- YNpMg2Ni8 (space group No. 160): r²SCAN formation enthalpy -0.31 eV per atom
- TiGe2N4(0001) slab (space group No. 164): r²SCAN+rVV10 E_surf 0.24 J/m2
- half-Heusler MnIrSn: r²SCAN net magnetization 0.00 μB/atom
- monoclinic HfO2 supercell with 1 additional Ti, 2 additional H and 1 missing Hf (model 121563): our DFT code (PBEsol) net change in energy since the start -1.85 eV
- LaGeI (space group No. 166): r²SCAN+rVV10 average volume per atom 32.5 Å3/atom
- LiPbF3 (space group P4mm): r²SCAN net magnetization 0.00 μB/atom
- NbCoP (space group No. 62): r²SCAN net magnetization 0.25 μB/atom
- Sc–V_O pair (threefold O site) in 4-nm-thick HfO2 on 3.45-nm-thick SiO2: VASP (PBEsol, Makov-Payne) binding energy (BE) 0.920 eV, memory window (MW) 3.84 V, log₁₀(retention time/s) 6.46, base-10 logarithm of the erase time t_erase in s -2.23